Simulation summary

DFT-r2SCAN run on Ag2GeTe2S in Cmc21 finished: formation enthalpy = -0.13 eV per atom
rev-vdW-DF2 run on NbPt2 in Immm finished: formation enthalpy = -0.73 eV per atom
DFT-PBEsol run on Ag2Cu2InSn in #107 finished: formation enthalpy = 0.04 eV per atom
DFT-PBEsol run on In4N3P in #8 finished: formation enthalpy = 0.08 eV per atom